Mg<sub>2</sub>SeTe in #123 by SevenNet-0 (machine-learned potential) -> G<sub>H</sub> 28.43 GPa, Young's modulus (Voigt–Reuss–Hill average) 72.36 GPa, C11 94.33 GPa, C12 37.60 GPa, C13 29.78 GPa, C33 94.42 GPa
Ta3Nb3W4Mo4 in Cmmm by r2SCAN meta-GGA -> average distance from Nb to its 8 nearest neighbors 2.805 Å